Calculated properties

At the r2SCAN level, layered lithium cobalt oxide (remark: the highest of several in any direction) shows a LO phonon frequency at Γ of 686 cm-1.
According to PBEsol, bismuthinite (bismuth sulfide) (remark: the highest of several in any direction) has a LO phonon frequency at Γ of 289 cm-1.
At the HSE06+D3 level, anatase titanium dioxide (remark: the highest of several in any direction) shows a LO phonon frequency at Γ of 908 cm-1.
At the HSE06+D3 level, chalcopyrite copper indium sulfide (I-42d, #122) (remark: the highest of several in any direction) shows a LO phonon frequency at Γ of 366 cm-1.
At the B3LYP level, delafossite copper indium oxide (R-3m, #166) (remark: the highest of several in any direction) shows a LO phonon frequency at Γ of 699 cm-1.
According to r2SCAN+D4, corundum-type Mg₄Ta₂O₉ (P-3c1, #165) (remark: the highest of several in any direction) has a LO phonon frequency at Γ of 813 cm-1.
According to revPBE, cubic barium zirconate (Pm-3m, #221) (remark: the highest of several) has a LO phonon frequency at Γ of 644 cm-1.
According to HSE06, Li₃NiCoMnO₆ (C2, #5) (remark: the highest of several in any direction) has a LO phonon frequency at Γ of 715 cm-1.
At the PBE+D3 level, orthorhombic aluminum tungstate (remark: D3 may have made this false; the highest of several in any direction) shows a LO phonon frequency at Γ of 1032 cm-1.
At the revPBE+D3 level, scheelite-type lead molybdate (remark: D3 may have made this false; the highest of several in any direction) shows a LO phonon frequency at Γ of 871 cm-1.
According to r2SCAN, pyrochlore lanthanum hafnate (remark: the highest of several) has a LO phonon frequency at Γ of 646 cm-1.
According to LDA, gurimite (barium orthovanadate) (remark: the highest of several in any direction) has a LO phonon frequency at Γ of 940 cm-1.
At the revPBE+D3 level, greenockite (cadmium sulfide) (remark: the highest of several in any direction) shows a LO phonon frequency at Γ of 296 cm-1. When CdS (P63mc) is measured, the zone-centre LO phonon is 306 cm⁻¹ (wurtzite, A1).
According to RPBE, Ag2WO4 (Pnn2) (remark: the highest of several in any direction) has a LO phonon frequency at Γ of 856 cm-1.
According to PBE, LiYF4 (I41/a) (remark: the highest of several in any direction) has a LO phonon frequency at Γ of 550 cm-1.
According to revPBE, K₃YF₆ (potassium hexafluoroyttrate) (P2₁/c, #14) (remark: the highest of several in any direction) has a LO phonon frequency at Γ of 426 cm-1.
At the B3LYP level, Li₂GeO₃ (lithium metagermanate) (Cmc2₁, #36) (remark: the highest of several in any direction) shows a LO phonon frequency at Γ of 889 cm-1.
According to r2SCAN+D4, strontium hexaferrite (SrFe₁₂O₁₉) (remark: the highest of several in any direction; with HSE06's ε∞) has a LO phonon frequency at Γ of 737 cm-1.
At the PBE+D3 level, tetragonal silver gallium sulfide (remark: the highest of several in any direction) shows a LO phonon frequency at Γ of 383 cm-1.
According to LDA, stibnite Sb2S3 (Pnma) (remark: the highest of several in any direction) has a LO phonon frequency at Γ of 323 cm-1.
According to PBE+D3, zero-dimensional perovskite Cs4PbBr6 (R-3c) (remark: the highest of several in any direction) has a LO phonon frequency at Γ of 126 cm-1.
According to revPBE+D3, spinel zinc chromite (remark: the highest of several) has a LO phonon frequency at Γ of 661 cm-1.
According to HSE06, eskolaite (chromia) (remark: the highest of several in any direction) has a LO phonon frequency at Γ of 754 cm-1.
According to r2SCAN, tetragonal sodium thiophosphate (P-42₁c, #114) (remark: the highest of several in any direction) has a LO phonon frequency at Γ of 562 cm-1.
According to PBEsol+U, on the crystal relaxed again in that, with a U of 3.5 eV on Fe, cubic iron(II,III) oxide (remark: the highest of several) has a LO phonon frequency at Γ of 653 cm-1.
At the PBE0 level, scheelite-type calcium molybdate (I4₁/a, #88) (remark: the highest of several in any direction) shows a LO phonon frequency at Γ of 944 cm-1.
At the r2SCAN0 level, B4 zinc oxide (remark: the highest of several in any direction) shows a LO phonon frequency at Γ of 611 cm-1. When it is measured, the zone-centre LO phonon is 583 cm⁻¹ (wurtzite, E1, bulk, Raman).
According to BLYP, HgCl (I4/mmm) (remark: the highest of several in any direction) has a LO phonon frequency at Γ of 279 cm-1.
At the r2SCAN+D3 level, Ca₁₂Al₁₄O₃₃ (C12A7) (I-4, #82) (remark: the highest of several in any direction) shows a LO phonon frequency at Γ of 943 cm-1.
At the PBE level, zircon-type scandium phosphate (I4₁/amd, #141) (remark: the highest of several in any direction) shows a LO phonon frequency at Γ of 1151 cm-1.
According to PBE0, beta-cesium sulfate (remark: the highest of several in any direction) has a LO phonon frequency at Γ of 1180 cm-1.
At the r2SCANh level, ferroelectric sodium nitrite (remark: the highest of several in any direction) shows a LO phonon frequency at Γ of 1437 cm-1.